DFT (r2SCAN) gives a (110) slab of VSnS4 [Imma, #74] (4.9 Å thick) (remark: doubtful) a spin polarisation near the Fermi level of 29.47 %.
DFT (r2SCAN) predicts that Cs2NaErCl6 [Fm-3m] has a spin polarisation near the Fermi level of -100 % and a largest spin moment on one atom of 2.912 μB.
TM gives PuNiC2 [Amm2, #38] a spin polarisation near the Fermi level of 74.04 % and a largest spin moment on one atom of 4.971 μB.
DFT-PBEsol gives V_Au (q = 0) (site 2 of 5) in MnAu12Ag3 [P4/mmm, #123] (cell size N_atoms = 32) a spin polarisation near the Fermi level of -9.64 %, a net spin moment of the cell of 8.798 μB and a largest spin moment on one atom of 4.166 μB.
DFT-PBEsol predicts that a (100) slab of DyCu2Si2 [I4/mmm, #139] (3.9 Å thick) has a spin polarisation near the Fermi level of -76.70 % and a largest spin moment on one atom of 4.601 μB.
AM05 gives NiAl2O4 [Fd-3m] a spin polarisation near the Fermi level of -99.85 % and a largest spin moment on one atom of 1.590 μB.
HISS predicts that a (100) slab of CaMnSb2 [P4/nmm, #129] (4.3 Å thick) (remark: not the ground state; doubtful) has a spin polarisation near the Fermi level of -22.53 %.
DFT-PBEsol predicts that YNpH4 [P4/mmm, #123] has a spin polarisation near the Fermi level of 66.26 %, a shear modulus (Hill average) of 43.13 GPa, a Young's modulus (Hill average) of 111.0 GPa, a largest spin moment on one atom of 2.994 μB, an energy of mixing from NpH2 and YH2 in the Fm-3m structure of -0.385 meV/atom and a Poisson's ratio (Hill average) of 0.287.
HSE12s predicts that a (100) slab of Fe4Pt2Pd3 [C2/m, #12] (16.0 Å thick) (remark: doubtful) has a spin polarisation near the Fermi level of -14.44 %.
GAM predicts that CaIrO3 [Cmcm] has a spin polarisation near the Fermi level of -27.18 %.
DFT-PBEsol gives a (11-20) slab of Co3PdNi2 [P-6m2, #187] (5.1 Å thick) (remark: doubtful) a spin polarisation near the Fermi level of -80.09 %.
HSEsol gives Co_Ti in TiIrSi [Pnma, #62] (1 in every 8 substituted) a spin polarisation near the Fermi level of 6.82 %, a net spin moment of the cell of 1.321 μB and a largest spin moment on one atom of 1.961 μB.
DFT-PBEsol predicts that a (111) slab of Y2FeGa6 [Fm-3m, #225] (9.9 Å thick) (remark: doubtful) has a spin polarisation near the Fermi level of -3.40 %.
r2SCAN+rVV10 gives V_Ni (q = 0) in Sr2FeNiO6 [Fm-3m, #225] (cell size N_atoms = 40) (remark: doubtful) a spin polarisation near the Fermi level of -40.42 %.
DFT (r2SCAN) gives a (111) slab of PuGe3 [Pm-3m, #221] (4.8 Å thick) (remark: not the ground state) a spin polarisation near the Fermi level of 49.11 % and a largest spin moment on one atom of 5.252 μB.
DFT (LDA) predicts that FeV2O4 [Fd-3m, #227] (remark: doubtful: the result may have an error that comes from the set-up or the analysis) has a spin polarisation near the Fermi level of -73.04 %.
DFT (r2SCAN) predicts that Cr_Sn in a sheet of WSnS4 (1 in every 6 substituted) has a spin polarisation near the Fermi level of 5.77 %, a net spin moment of the cell of 0.979 μB and a largest spin moment on one atom of 2.347 μB.
DFT (r2SCAN) gives Pt_Co in Fe3CoP4 [Pm, #6] (1 in every 4 substituted) (remark: doubtful: the average over energy may be far from the value at the Fermi level itself, and can even change the other way) a spin polarisation near the Fermi level of 10.35 %.
DFT-PBEsol gives Ni_Ga (q = 0) (site 1 of 4) in Ce2NiGa10 [I4/mmm, #139] (cell size N_atoms = 26) (remark: doubtful) a spin polarisation near the Fermi level of 47.63 % and a net spin moment of the cell of 2.576 μB.
DFT-PBEsol predicts that Ir_Os in CsK2OsO4 [I-4m2, #119] (1 in every 4 substituted) has a spin polarisation near the Fermi level of 48.86 %.
BEEF-vdW gives Co_Cu (12-fold site) in Ag5Cu3 [C2/m, #12] (1 in every 9 substituted) a spin polarisation near the Fermi level of -23.33 %, a net spin moment of the cell of 1.66 μB and a largest spin moment on one atom of 1.622 μB.
DFT (r2SCAN) gives the (100) surface of Ir3Co [I4/mmm] (5.6 Å film) a spin polarisation near the Fermi level of -7.91 % and a largest spin moment on one atom of 2.175 μB.
DFT (r2SCAN) gives the (100) surface of GdCr2Si2 [I4/mmm] (3.8 Å film) (remark: doubtful) a spin polarisation near the Fermi level of 78.92 %.
hybrid DFT (HSE06) predicts that a (110) slab of MnAu2Zn [Fm-3m, #225] (4.4 Å thick) (remark: doubtful) has a spin polarisation near the Fermi level of -11.17 %.
DFT (r2SCAN) predicts that a (110) slab of CePdIn4 [Cmcm, #63] (4.4 Å thick) (remark: doubtful: differences from other cells or methods may come from unequal k-meshes, smearings or other settings) has a spin polarisation near the Fermi level of 17.39 %.
hybrid DFT (HSE06) predicts that a (100) slab of TbNi2P2 [I4/mmm, #139] (7.7 Å thick) has a spin polarisation near the Fermi level of -11.23 % and a largest spin moment on one atom of 6.076 μB.
DFT-PBEsol predicts that TbAgCu4 [F-43m, #216] has a spin polarisation near the Fermi level of -68.88 % and a largest spin moment on one atom of 5.929 μB.
BEEF-vdW predicts that Fe substituting for Ni (6-fold site) in MnNi5Se8 [I-4m2] (1 in 10) (remark: doubtful: the run may have ended in a false, metastable or unconverged electronic or spin state) has a spin polarisation near the Fermi level of -17.51 %, a net spin moment of the cell of 4.056 μB and a largest spin moment on one atom of 2.917 μB.
DFT (r2SCAN) gives Al_Fe in cubic perovskite SrFeO3 [Pm-3m, #221] (1 in every 8 substituted) (remark: doubtful) a spin polarisation near the Fermi level of 17.97 %.
hybrid DFT (HSE06) gives a (10-10) slab of Nb2Co3Sn [P63/mmc, #194] (4.3 Å thick) (remark: doubtful) a spin polarisation near the Fermi level of 19.97 %.
DFT (r2SCAN) gives the (110) surface of MnCoPtAl [F-43m] (6.3 Å film) (remark: doubtful) a spin polarisation near the Fermi level of -13.26 %.
DFT (LDA) predicts that a (100) slab of TaCo5 [Cmmm, #65] (3.6 Å thick) (remark: doubtful) has a spin polarisation near the Fermi level of -53.03 %.